Simulation summary

Within r²SCAN with semicore states, an O atom (bonded to 2 In and 1 Ga at 1.88 to 2.18 Å) in amorphous In-Ga-Zn oxide (In:Ga:Zn = 1:3:2) (defect-free, quenched sample 3) (remark: such values missed their lab check; a learned potential made the glass) is found to have a quadrupole coupling C_Q of ¹⁷O of 4.67 MHz.

a substitutional nitrogen impurity (N_O) in an amorphous oxide of Ga and Zn in the atomic ratio 1:5 (at an O site with original Zn–O bond lengths of 1.90, 1.95, 1.99 and 2.06 Å) was studied in HISS (remark: a learned potential made the glass; not checked against measurements, and a related check on crystals missed; a single hole may be bound too weakly; one site in one model), where its effective correlation energy U equals 0.68 eV.

the aqueous conversion of [In(H2O)6]³⁺ (octahedral, singlet) to [In(H2O)7]³⁺ (capped trigonal prismatic, singlet) (balancing H2O in the liquid state) was studied in ωB97M-V/SMD//B3LYP-D4 with no outer waters (remark: not checked against measurements), where its standard Gibbs energy change at 25 °C equals 15.3 kJ/mol.

CH3CHCHCH2 adsorbed on Ru(10-15) was studied in rev-vdW-DF2, where its net Bader charge on the adsorbate equals -0.25 e, its work function change on adsorption (one adsorbate per 1.35 nm²) equals -0.42 eV and its highest harmonic wavenumber of the adsorbate equals 3058 cm-1.

N/Cu(110) with 8.4 N atoms nm⁻² adsorbed on the originally clean surface (periodic surface cell, 0.72 nm² in area) was studied in rev-vdW-DF2//r²SCAN+rVV10 (remark: a rebuilt layer, which a real surface needn't reach; r2SCAN+rVV10 missed its lab check on level shifts), where its work function equals 5.13 eV and its change in work function from the unmodified surface equals 0.41 eV.

Within r2SCAN, the H_i–H_i complex in hexagonal lanthanum oxide (P-3m1) (+2 charge state, on the oxygen site with 4 lanthanum neighbors between 2.37 and 2.45 Å) (remark: such values missed their lab check) is found to have an initial-state O 1s binding-energy shift from the perfect crystal (one atom 3.8 Å from the defect's centre) of 0.34 eV and an initial-state O 1s binding-energy shift from the perfect crystal (one atom 4.1 Å from the defect's centre) of 0.22 eV.

Within r²SCAN-D4//ωB97X-D3(BJ), the gas-phase dissociative electron attachment e⁻ + Ge(hmds) → Ge⁻ + hmds (hmds: bis(trimethylsilyl)amido) (remark: not checked against measurements) is found to have a thermochemical threshold energy at 0 K of 2.24 eV.

Within RPBE//rev-vdW-DF2, the dissociation of adsorbed cyclo[CH2CH2CHCHCH] into adsorbed cyclopentadiene and H on the Al-terminated (110) surface of Al3Ta (remark: not checked against measurements) is found to have a reaction energy (each species adsorbed separately) of 0.86 eV.

Within B3LYP-D4/C-PCM with no outer waters, the aqueous species Mn(H3SiO4)(H2O)5⁺ (octahedral, sextet, ligand bound by 1 O, protonated at O ×3; ligand, in any protonation state: silicate) is found to have a O-H bond length of the most positive H of 0.971 Å, a zero-point energy of 442.2 kJ/mol and a coordination number of Mn of 6.

the isolated neutral N–Sc diatomic system (lowest electronic state obtained, classical binary collision, repulsive part of the potential only, nitrogen on scandium at rest, incident energy in the lab frame) was studied in scalar-relativistic r²SCAN (remark: not checked against measurements; the basis may hold a barely bound electron too tightly), where its nuclear stopping cross section (at 393 eV) equals 166 eV Å², its nuclear stopping cross section (at 1312 eV) equals 247 eV Å² and its nuclear stopping cross section (at 3935 eV) equals 294 eV Å².

Within DD-PBE0 on HSE06 geometries, the F_O–N_O complex in monoclinic hafnium oxide (charge -1, spin 1/2, on the O site with 4 Hf at a mean 2.20 Å and the O site with 3 Hf at a mean 2.08 Å, about C1 symmetry, nucleus: Hf with 7 O at 2.05 to 2.26 Å, 5.65 Å from the atom with the most spin) (remark: hardly checked against measurements for such a metal; the orbital term is left out, and may be large; the isotropic part lacks core polarization) is found to have an isotropic ¹⁷⁷Hf hyperfine coupling a of 18.5 MHz and an axial ¹⁷⁷Hf hyperfine coupling b (A∥ = a + 2b) of -0.47 MHz.

Within ωB97M-V//r²SCAN+rVV10, the reaction Ru(tmm)(CO)3 → Ru(tmm)(CO)2* + CO (Ru(tmm)(CO)3 = tricarbonyl(trimethylenemethane)ruthenium) at a full inhibitor layer of acetylacetone (enol) (bound by Hacac + OH* → C5H7O2* + H2O; 3.6 per nm²) on OH-terminated amorphous Al2O3 (7.2 OH nm⁻²) (1.11 nm² of surface per supercell) (remark: not checked against measurements; a surface atom is drawn up, over an unknown barrier; one patch of a glass that a learned potential made; the slab has a lower form) is found to have a reaction energy (from the separated reactants to the adsorbed products) of 1.27 eV and a reaction energy (from the separated reactants to the separated products) of 1.29 eV.